{"compound": "LuMnF7", "space_group": "P21/m", "method": "hybrid DFT (HSE06)", "sizes of the largest moments within atomic spheres (Mn) [μB]": 2.49}
{"compound": "monoclinic C19H12O2S2", "space_group": "C2/c", "method": "r2SCAN+rVV10", "distance to the next valence band [eV]": 0.00}
{"compound": "rhombohedral K3Ce3MgSe8 (potassium cerium magnesium selenide)", "space_group": "R-3m", "method": "r2SCAN+rVV10", "states at the Fermi level per eV per atom of its element (Ce 5d)": 0.007, "states at the Fermi level per eV per atom of its element (Ce 4f)": 4.65, "states at the Fermi level per eV per atom of its element (Se 4p)": 0.005}
{"compound": "tetragonal Y2RuPtC (yttrium ruthenium platinum carbide)", "space_group": "P4/mmm", "method": "DFT (r2SCAN)", "mean Bader charge (Y) [e]": 1.81, "mean Bader charge (Ru) [e]": -0.30, "mean Bader charge (Pt) [e]": -1.75, "mean Bader charge (C) [e]": -1.57}
{"compound": "tetragonal Fe2Ba2As4O11", "space_group": "I4/mcm", "method": "hybrid DFT (HSE06)", "calculated band gap [eV]": 3.76}
{"compound": "orthorhombic TmPtSi (thulium platinum silicide)", "space_group": "Pnma", "method": "DFT (r2SCAN)", "mean Bader charge (Tm) [e]": 1.71, "mean Bader charge (Pt) [e]": -1.82, "mean Bader charge (Si) [e]": 0.11}
{"compound": "hexagonal ZnY4C2S", "space_group": "P-6m2", "method": "DFT (r2SCAN)", "field gradient Vzz (S) [×10²¹ V/m²]": 1.88, "field gradient's asymmetry (S)": 0.00, "quadrupole coupling size (S) [MHz]": 3.16, "highest NQR line (S) [MHz]": 1.58}
{"compound": "La2Mg4IrAg", "space_group": "Amm2", "method": "DFT (r2SCAN)", "colour CIELAB (L*)": 81, "colour CIELAB (a*)": 1, "colour CIELAB (b*)": 2, "colour CIELAB (C*)": 2}
{"compound": "Hf3Zr2Rh2", "space_group": "C2/m", "method": "DFT (r2SCAN)", "width of hyperbolic range [eV]": 0.00, "mean interband ε2 from 800 to 2500 nm": 47}
{"compound": "orthorhombic Y2ZnB2 (yttrium zinc boride)", "space_group": "Cmmm", "method": "DFT (r2SCAN)", "interband ε2 (0.5 eV)": 34, "interband ε2 (0.75 eV)": 19, "interband ε2 (1 eV)": 11, "interband ε2 (1.25 eV)": 9.8, "interband ε2 (1.5 eV)": 11, "interband ε2 (2 eV)": 12}
{"compound": "ZnFeO(PO4)", "space_group": "Cc", "method": "r2SCAN+U", "formation energy [eV per atom]": -2.07}
{"compound": "NaOsAsO6", "space_group": "C2", "method": "DFT (r2SCAN)", "distance to the next valence band of its spin [eV]": 0.00}